Co3PdSb12 (space group R-3) by r2SCAN -> Bader volume averaged over Co sites 13.8 Å^3, Bader volume averaged over Pd sites 19.9 Å^3, Bader volume averaged over Sb sites 26.8 Å^3
IrNiCrW (space group Pmmm) by r2SCAN -> Bader volume averaged over W sites 13.9 Å^3, Bader volume averaged over Cr sites 9.6 Å^3, Bader volume averaged over Ni sites 11.2 Å^3, Bader volume averaged over Ir sites 17.7 Å^3
NbCsOBr4 (space group C2) by r²SCAN+rVV10 -> Bader volume averaged over Cs sites 35.7 Å^3, Bader volume averaged over Nb sites 11.4 Å^3, Bader volume averaged over O sites 15.4 Å^3, Bader volume averaged over Br sites 35.9 Å^3
In3PdY (space group Pnma) by r2SCAN -> Bader volume averaged over Y sites 18.4 Å^3, Bader volume averaged over Pd sites 21.8 Å^3, Bader volume averaged over In sites 24.8 Å^3
Mo3Nb6Ta (space group P21/m) by r2SCAN -> Bader volume averaged over Ta sites 18.6 Å^3, Bader volume averaged over Nb sites 16.2 Å^3, Bader volume averaged over Mo sites 18.7 Å^3
ordered Mg0.5Zn0.5SiO3 (space group C2/c) by r2SCAN -> Bader volume averaged over Mg sites 4.7 Å^3, Bader volume averaged over Zn sites 10.5 Å^3, Bader volume averaged over Si sites 2.8 Å^3, Bader volume averaged over O sites 14.7 Å^3
YLaSb (space group I4/mmm) by r²SCAN+rVV10 -> Bader volume averaged over La sites 27.2 Å^3, Bader volume averaged over Y sites 19.1 Å^3, Bader volume averaged over Sb sites 41.6 Å^3
CuPd14Rh (space group Amm2) by r2SCAN -> Bader volume averaged over Rh sites 15.0 Å^3, Bader volume averaged over Pd sites 15.0 Å^3, Bader volume averaged over Cu sites 11.3 Å^3
BeLa3SbS7 (space group P63) by r2SCAN -> Bader volume averaged over La sites 21.6 Å^3, Bader volume averaged over Be sites 2.1 Å^3, Bader volume averaged over Sb sites 18.7 Å^3, Bader volume averaged over S sites 29.0 Å^3
MgY3C3 (space group Pmma) by r²SCAN+rVV10 -> Bader volume averaged over Y sites 17.3 Å^3, Bader volume averaged over Mg sites 28.3 Å^3, Bader volume averaged over C sites 17.7 Å^3
FeCoLaSrO6 (space group Cm) by r²SCAN+U -> Bader volume averaged over Sr sites 14.8 Å^3, Bader volume averaged over La sites 17.2 Å^3, Bader volume averaged over Co sites 6.8 Å^3, Bader volume averaged over Fe sites 6.9 Å^3, Bader volume averaged over O sites 11.4 Å^3
Al9Ni2Sr (space group I41/amd) by r2SCAN -> Bader volume averaged over Sr sites 18.2 Å^3, Bader volume averaged over Ni sites 23.6 Å^3, Bader volume averaged over Al sites 14.5 Å^3